Simulation summary

- Cd1 O6 Pb2 Te1 (space group C2/c): r2SCAN meta-GGA G 38 GPa, modulus of elasticity in tension 102 GPa
- ZrSe3 (space group P21/m): vdW-DF-cx mass per unit volume 5.85 g/cm^3, ΔE vs. competing phases -62 meV/atom